Computed values

trigonal La2PdAu3Sn2 in P3m1 was studied in DFT (r2SCAN) (remark: metallic, and in good metals electrons carry most of the heat), where its Pugh's ductility index (B/G) equals 3.69, its longitudinal sound velocity equals 3.35 km/s, its sound velocity vT (shear mode) equals 1.50 km/s, its average speed of sound equals 1.69 km/s, its TD equals 175 K and its κL,min equals 0.43 W/mK.

Within DFT (r2SCAN), orthorhombic LaSc2Ge4 in Immm (remark: metallic, and in good metals electrons carry most of the heat) is found to have a Pugh's ductility index (B/G) of 1.97, a longitudinal sound velocity of 4.81 km/s, a sound velocity vT (shear mode) of 2.65 km/s, an average speed of sound of 2.95 km/s, a TD of 315 K and a κL,min of 0.72 W/mK.

Within DFT (r2SCAN), monoclinic Ti6Ir5Zn in C2/m (remark: metallic, and in good metals electrons carry most of the heat) is found to have a Pugh's ductility index (B/G) of 2.87, a longitudinal sound velocity of 5.12 km/s, a sound velocity vT (shear mode) of 2.50 km/s, an average speed of sound of 2.80 km/s, a TD of 339 K and a κL,min of 0.93 W/mK.

tetragonal Y4ZrIn5 in P4/mmm was studied in DFT (r2SCAN) (remark: metallic, and in good metals electrons carry most of the heat), where its Pugh's ductility index (B/G) equals 2.33, its longitudinal sound velocity equals 3.99 km/s, its sound velocity vT (shear mode) equals 2.09 km/s, its average speed of sound equals 2.33 km/s, its TD equals 237 K and its κL,min equals 0.53 W/mK.

trigonal CoNi2Ga6 in P-3m1 was studied in DFT (r2SCAN) (remark: metallic, and in good metals electrons carry most of the heat), where its Pugh's ductility index (B/G) equals 2.86, its longitudinal sound velocity equals 4.91 km/s, its sound velocity vT (shear mode) equals 2.40 km/s, its average speed of sound equals 2.69 km/s, its TD equals 326 K and its κL,min equals 0.90 W/mK.

Within DFT (r2SCAN), orthorhombic Ca2ScAlS5 in Cmc21 is found to have a Pugh's ductility index (B/G) of 1.70, a longitudinal sound velocity of 5.77 km/s, a sound velocity vT (shear mode) of 3.31 km/s, an average speed of sound of 3.68 km/s, a TD of 396 K and a κL,min of 0.90 W/mK.

Within r2SCAN+U, cubic BaFeO3 (remark: metallic, and in good metals electrons carry most of the heat) is found to have a Pugh's ductility index (B/G) of 1.58, a longitudinal sound velocity of 6.54 km/s, a sound velocity vT (shear mode) of 3.84 km/s, an average speed of sound of 4.25 km/s, a TD of 546 K and a κL,min of 1.5 W/mK.

monoclinic Au2ZrTe3 in C2/m was studied in r2SCAN+rVV10, where its Pugh's ductility index (B/G) equals 2.36, its longitudinal sound velocity equals 2.91 km/s, its sound velocity vT (shear mode) equals 1.51 km/s, its average speed of sound equals 1.69 km/s, its TD equals 168 K and its κL,min equals 0.37 W/mK.

tetragonal MnCoZn2 in I4/mmm was studied in DFT (r2SCAN), where its Pugh's ductility index (B/G) equals 1.85, its longitudinal sound velocity equals 5.08 km/s, its sound velocity vT (shear mode) equals 2.85 km/s, its average speed of sound equals 3.17 km/s, its TD equals 403 K and its κL,min equals 1.1 W/mK.

rhombohedral MgIn2HfO6 in R3 was studied in DFT (r2SCAN), where its Pugh's ductility index (B/G) equals 2.25, its longitudinal sound velocity equals 6.05 km/s, its sound velocity vT (shear mode) equals 3.20 km/s, its average speed of sound equals 3.57 km/s, its TD equals 464 K and its κL,min equals 1.3 W/mK.

Within DFT (r2SCAN), Y2ZnAl3 in Fmmm (remark: metallic, and in good metals electrons carry most of the heat) is found to have a Pugh's ductility index (B/G) of 1.23, a longitudinal sound velocity of 6.07 km/s, a sound velocity vT (shear mode) of 3.79 km/s, an average speed of sound of 4.17 km/s, a TD of 451 K and a κL,min of 1.0 W/mK.

Within DFT (r2SCAN), tetragonal Mn2CuGe in P4/mmm (remark: metallic, and in good metals electrons carry most of the heat) is found to have a Pugh's ductility index (B/G) of 1.62, a longitudinal sound velocity of 4.98 km/s, a sound velocity vT (shear mode) of 2.89 km/s, an average speed of sound of 3.21 km/s, a TD of 400 K and a κL,min of 1.0 W/mK.